Simulation summary

| formula | symmetry | system | functional | remark | result |
|---|---|---|---|---|---|
| monoclinic HfO<sub>2</sub> | - | molybdenum atom occupying a hafnium lattice site, overall spin moment 0 μB when the defect charge is +2, 1 μB when it is +1 | HISS | such values missed their lab check | vertical photoluminescence energy for electron capture at charge +2 3.38 eV; E<sub>abs</sub> for electron photoemission to the conduction band from q = +1 (vertical) 5.43 eV |
| 4H-CSi | No. 186 | silicon vacancy neighboring an oxygen atom occupying a carbon lattice site, at the h site of C and the k site of Si, spin moment 2 μB in charge state 0 and 1 μB in charge state -1 | DD-r²SCAN | such values missed their lab check | vertical photoluminescence energy for electron capture at charge 0 1.02 eV; E<sub>abs</sub> for electron photoemission to the conduction band from q = -1 (vertical) 1.72 eV; E<sub>em</sub>^vert (h⁺ capture, initial q = -1) 1.78 eV; vertical hole photoionization energy of the defect in charge state 0 2.48 eV |
| ordered Hf<sub>0.5</sub>Zr<sub>0.5</sub>O<sub>2</sub> | No. 7 | platinum atom occupying a hafnium lattice site, net spin moment: 1 μB for charge -1, 0 μB for charge -2, metastable defect configuration for charge -2 | DD-r²SCAN | the host also self-traps holes; such values missed their lab check | E<sub>em</sub>^vert (h⁺ capture, initial q = -2) 2.05 eV; vertical hole photoionization energy of the defect in charge state -1 5.00 eV |
| beta-Ga2O3 | C2/m | Cu on Ga's site, on the Ga site with 6 O neighbours at a mean 2.00 Å, net spin 2 μB at charge 0 and 1 μB at charge -1 | DD-r²SCAN | the host also self-traps holes; such values missed their lab check | E<sub>em</sub>^vert (h⁺ capture, initial q = -1) 1.62 eV; vertical hole photoionization energy of the defect in charge state 0 3.76 eV |
| zinc-blende InP | F-43m | Si on P's site, net spin 1 μB at charge 0 and 0 μB at charge -1 | r²SCAN | depends on the cell's size; such energies were too low in their lab check | vertical photoluminescence energy for electron capture at charge 0 0.86 eV; E<sub>abs</sub> for electron photoemission to the conduction band from q = -1 (vertical) 0.97 eV; E<sub>em</sub>^vert (h⁺ capture, initial q = -1) 0.06 eV; vertical hole photoionization energy of the defect in charge state 0 0.17 eV |
| sapphire (Al<sub>2</sub>O<sub>3</sub>) | - | phosphorus atom occupying an oxygen lattice site, overall spin moment 1 μB when the defect charge is +4, 0 μB when it is +3 | r²SCAN | it has rearranged away from the named sites; an unsure charge correction; such energies were too low in their lab check | vertical photoluminescence energy for electron capture at charge +4 3.17 eV; E<sub>abs</sub> for electron photoemission to the conduction band from q = +3 (vertical) 6.53 eV; E<sub>em</sub>^vert (h⁺ capture, initial q = +3) 0.62 eV; vertical hole photoionization energy of the defect in charge state +4 3.98 eV |
| beta-N<sub>4</sub>Si<sub>3</sub> | - | zinc atom occupying a silicon lattice site, overall spin moment 1 μB when the defect charge is +1, 2 μB when it is 0 | HISS | the spin is unsure; a lower electronic state was found; such values missed their lab check | vertical photoluminescence energy for electron capture at charge +1 1.77 eV; vertical hole photoionization energy of the defect in charge state +1 4.85 eV |
| diamond (C) | - | substitutional nickel dopant, overall spin moment 0 μB when the defect charge is +2, 1 μB when it is +1 | HSE | such energies were too low in their lab check | vertical photoluminescence energy for electron capture at charge +2 4.82 eV; vertical hole photoionization energy of the defect in charge state +2 0.48 eV |
| monoclinic O<sub>2</sub>Zr | No. 14 | germanium atom occupying a zirconium lattice site, overall spin moment 1 μB when the defect charge is -1, 0 μB when it is -2 | HSE | one charge is never the lowest (negative U); such energies were too low in their lab check | vertical photoluminescence energy for electron capture at charge -1 0.68 eV; E<sub>abs</sub> for electron photoemission to the conduction band from q = -2 (vertical) 2.95 eV |
| wurtzite GaN | No. 186 | rhodium atom occupying a gallium lattice site, overall spin moment 1 μB when the defect charge is +1, 2 μB when it is 0 | HSE | such energies were too low in their lab check | vertical photoluminescence energy for electron capture at charge +1 1.15 eV; E<sub>abs</sub> for electron photoemission to the conduction band from q = 0 (vertical) 2.36 eV; E<sub>em</sub>^vert (h⁺ capture, initial q = 0) 0.85 eV; vertical hole photoionization energy of the defect in charge state +1 2.06 eV |
| cubic AsGa | - | phosphorus atom occupying a gallium lattice site, overall spin moment 0 μB when the defect charge is +2, 1 μB when it is +1 | HSE | such energies were too low in their lab check | vertical photoluminescence energy for electron capture at charge +2 0.44 eV; E<sub>abs</sub> for electron photoemission to the conduction band from q = +1 (vertical) 0.82 eV; E<sub>em</sub>^vert (h⁺ capture, initial q = +1) 0.53 eV; vertical hole photoionization energy of the defect in charge state +2 0.91 eV |
| Ge-I | - | substitutional iron dopant, overall spin moment 5 μB when the defect charge is -1, 4 μB when it is -2 | HISS | such values missed their lab check | vertical photoluminescence energy for electron capture at charge -1 0.58 eV; E<sub>abs</sub> for electron photoemission to the conduction band from q = -2 (vertical) 0.65 eV; E<sub>em</sub>^vert (h⁺ capture, initial q = -2) 0.42 eV; vertical hole photoionization energy of the defect in charge state -1 0.48 eV |
| diamond cubic Si | Fd-3m | interstitial Tc, net spin 1 μB at charge 0 and 2 μB at charge -1 | HISS | such values missed their lab check | vertical photoluminescence energy for electron capture at charge 0 0.17 eV; E<sub>abs</sub> for electron photoemission to the conduction band from q = -1 (vertical) 0.21 eV; E<sub>em</sub>^vert (h⁺ capture, initial q = -1) 1.21 eV; vertical hole photoionization energy of the defect in charge state 0 1.25 eV |
| B4 OZn | - | zinc vacancy, overall spin moment 2 μB when the defect charge is 0, 1 μB when it is -1 | HSE | such energies were too low in their lab check | vertical photoluminescence energy for electron capture at charge 0 1.06 eV; E<sub>abs</sub> for electron photoemission to the conduction band from q = -1 (vertical) 2.32 eV; E<sub>em</sub>^vert (h⁺ capture, initial q = -1) 0.22 eV; vertical hole photoionization energy of the defect in charge state 0 1.48 eV |
| hexagonal La<sub>2</sub>O<sub>3</sub> | No. 164 | zinc atom occupying a lanthanum lattice site, overall spin moment 1 μB when the defect charge is -2, 0 μB when it is -3 | HISS | one charge is never the lowest (negative U); the host also self-traps holes; such values missed their lab check | E<sub>em</sub>^vert (h⁺ capture, initial q = -3) 3.27 eV |
| InGaZnO4 | P2/m | Fe on Ga's site, with its cations ordered, net spin 4 μB at charge +1 and 5 μB at charge 0 | HSE | such energies were too low in their lab check | vertical photoluminescence energy for electron capture at charge +1 1.21 eV; vertical hole photoionization energy of the defect in charge state +1 1.81 eV |
| low quartz (O<sub>2</sub>Si) | - | cadmium atom occupying a silicon lattice site, overall spin moment 1 μB when the defect charge is +1, 0 μB when it is 0 | HSE | it has rearranged away from the named sites; the same atoms are lower as another defect; such energies were too low in their lab check | vertical photoluminescence energy for electron capture at charge +1 4.85 eV; E<sub>abs</sub> for electron photoemission to the conduction band from q = 0 (vertical) 7.58 eV; E<sub>em</sub>^vert (h⁺ capture, initial q = 0) 0.24 eV; vertical hole photoionization energy of the defect in charge state +1 2.97 eV |
| 2H-AlN | - | nitrogen vacancy, overall spin moment 0 μB when the defect charge is +3, 1 μB when it is +2 | r²SCAN | such energies were too low in their lab check | vertical photoluminescence energy for electron capture at charge +3 3.53 eV; vertical hole photoionization energy of the defect in charge state +3 1.38 eV |
| MgO | Fm-3m | S on O's site, net spin 0 μB at charge +2 and 1 μB at charge +1 | HSE | such energies were too low in their lab check | vertical photoluminescence energy for electron capture at charge +2 2.51 eV; vertical hole photoionization energy of the defect in charge state +2 4.03 eV |
| zinc-blende Si<sub>0.5</sub>Ge<sub>0.5</sub> | - | technetium atom occupying a silicon lattice site, atomically ordered alloy, net magnetization 1 μB/cell (q = 0), 0 μB/cell (q = -1) | r²SCAN | such energies were too low in their lab check | vertical photoluminescence energy for electron capture at charge 0 0.50 eV; E<sub>abs</sub> for electron photoemission to the conduction band from q = -1 (vertical) 0.60 eV; E<sub>em</sub>^vert (h⁺ capture, initial q = -1) 0.17 eV; vertical hole photoionization energy of the defect in charge state 0 0.27 eV |